individual V atom on a substrate-free, vacancy-free h-BN single layer was studied in rev-vdW-DF2 on r2SCAN+rVV10 geometries (remark: not checked against measurements; assumes that the spin changes freely), where its barrier to cross the sheet from its landing position equals 4.62 eV. aniline adsorbed on hydroxylated monoclinic HfO2(-111), with 2.3 terminal OH and 2.3 bridging OH per nm² (coverage 0.76 per nm², intact) was studied in rev-vdW-DF2//r2SCAN+rVV10 (remark: not checked against measurements), where its adsorbate binding energy Eb (more negative = stronger binding) equals -1.47 eV. Within B2GP-PLYP-D3(BJ)//ωB97X-D3(BJ), gaseous BI (name: boron monoiodide) is found to have a first vertical ionization energy of 9.25 eV and an ionization energy (adiabatic) of 9.04 eV. Within dielectric-dependent range-separated hybrid r2SCAN, free-standing GaS monolayer with an Sn adatom (remark: such values missed their lab check) is found to have an E(0/−1) - E_VBM of 3.44 eV, an E_CBM - E(0/−1) of 0.85 eV and a CTL (0/-1) w.r.t. vacuum of -3.90 eV. Within DD-PBE0, N on O's site in amorphous In-Ga-Zn oxide (In:Ga:Zn = 2:1:1) (at an O site originally bonded to Ga at 1.87 Å, In at 2.05 Å, In at 2.14 Å) (remark: a learned potential made the glass; not checked against measurements, and a related check on crystals missed; a single hole may be bound too weakly; one site in one model) is found to have an E_CBM - E(+1/0) of 1.71 eV, an E_CBM - E(0/−1) of 0.71 eV, an E(+1/0) - E_VBM of 1.27 eV and an E(0/−1) - E_VBM of 2.27 eV. Within HSE06+rVV10 on r2SCAN+rVV10 geometries, individual Y atom on a substrate-free, vacancy-free h-BN single layer (where it lands, in a periodic sheet of 72 atoms) is found to have a highest occupied molecular orbital (HOMO) energy with respect to the vacuum on the atom's side of the sheet of -3.51 eV and a bottom empty electronic level, measured from the vacuum level on the side where the atom sits of -2.07 eV. Within transition-state theory on r2SCAN-D4//PBE0-D3(BJ), the gas-phase reaction SiH3(OEt) → SiH4 + MeCHO (remark: not checked against measurements) is found to have a log10 k∞ (s⁻¹) at 200 °C of -17.5, a log10 k∞ (s⁻¹) at 300 °C of -12.1 and a log10 k∞ (s⁻¹) at 400 °C of -8.3. the gas-phase insertion TiI4 + SiCl2 → Ti(SiCl2I)I3 was studied in ωB97X-D3(BJ) (remark: a species has a lower, rearranged form), where its separation in the product of the titanium and iodine atoms whose bond was cleaved equals 4.02 Å, its Mayer bond order of the broken Ti-I bond in the product equals 0.07, its r(Ti–Si) for the bond formed in the product equals 2.49 Å, its Mayer bond index for the Ti-Si bond formed in the product equals 0.89, its r(Si–I) for the bond formed in the product equals 2.41 Å and its Mayer bond index for the Si-I bond formed in the product equals 1.18.